formula, symmetry, system, functional, remark, result
inverse trirutile Cr2WO6, P42/mnm, "neutral Cr vacancy, 36-atom cell", r²SCAN-L, not the ground state, total spin magnetic moment of the cell 18 μB; maximum local spin moment 2.645 μB
GeAl2O4, Ama2, "substitutional cadmium on the aluminum site, substituted fraction x = 1/12", MS0, -, total spin magnetic moment of the cell 1 μB; maximum local spin moment 0.351 μB
SrRuOsO6, P312, "substitutional nitrogen on the oxygen site, with 16.7% nitrogen", HSE12s, doubtful, total spin magnetic moment of the cell 1 μB; maximum local spin moment 1.679 μB
monoclinic barium orthotitanate, -, "substitutional antimony on the titanium site, substituted fraction x = 1/4", DFT-PBEsol, -, total spin magnetic moment of the cell 0.999 μB; maximum local spin moment 0.176 μB
sodium hydrogen selenide (NaHSe), Ama2, "substitutional arsenic on the selenium site, substituted fraction x = 1/16", DFT-PBEsol, -, total spin magnetic moment of the cell 1 μB
germanium (Ge), P-3m1, "substitutional molybdenum impurity, substituted fraction x = 1/36", DFT (LDA), "doubtful: the moment doesn't fit the electron count, so bands are partly filled on this k-mesh", total spin magnetic moment of the cell 0.772 μB; maximum local spin moment 0.616 μB
Sr4TiCoO8, Cmmm, "substitutional arsenic on the oxygen site (next to 1 Co), substituted fraction x = 1/16", SOGGA, "doubtful: the moment doesn't fit the electron count, so bands are partly filled on this k-mesh", total spin magnetic moment of the cell 0.663 μB; maximum local spin moment 1.288 μB
Cu2HgBr3I, Cm, "neutral bromine monovacancy (site 2 of 2), 35-atom simulation cell", DFT-r2SCAN, -, total spin magnetic moment of the cell 0.999 μB; maximum local spin moment 0.122 μB
Rb2Mn3S4, Ibam, "neutral manganese monovacancy (site 2 of 2), 36-atom simulation cell", DFT-r2SCAN, not the ground state, total spin magnetic moment of the cell 53 μB; maximum local spin moment 4.330 μB
cubic copper(I) nitride, -, "substitutional chromium on the copper site, with 2.08% chromium", DFT-r2SCAN, -, total spin magnetic moment of the cell 4.926 μB
Ba3SrRu4O12, Pm, "substitutional sodium on the barium site (site 2 of 3), substituted fraction x = 1/6", DFT-PBEsol, doubtful, total spin magnetic moment of the cell 13.11 μB
zircon-type scandium vanadate, I4_1/amd, "substitutional lithium on the vanadium site, substituted fraction x = 1/8", r²SCAN+rVV10, -, total spin magnetic moment of the cell 4 μB; maximum local spin moment 0.799 μB
FrNaH2, P4/nmm, "neutral sodium monovacancy, 32-atom simulation cell", r²SCAN+rVV10, "doubtful: the moment doesn't fit the electron count, so bands are partly filled on this k-mesh", total spin magnetic moment of the cell 0.778 μB; maximum local spin moment 0.121 μB
cobalt antimonate (CoSb2O6), P-31m, "neutral cobalt antisite on the antimony site, 27-atom simulation cell", DFT-r2SCAN, not the ground state, total spin magnetic moment of the cell 11 μB; maximum local spin moment 2.856 μB
SrMnBi2, C2, "neutral Mn vacancy (site 2 of 2), 32-atom cell", DFT-PBEsol, "doubtful: the moment doesn't fit the electron count, so bands are partly filled on this k-mesh", total spin magnetic moment of the cell 3.482 μB; maximum local spin moment 3.823 μB
zinc silicate-II, -, "substitutional hydrogen on the oxygen site, substituted fraction x = 1/16", TM, -, total spin magnetic moment of the cell 1 μB; maximum local spin moment 0.155 μB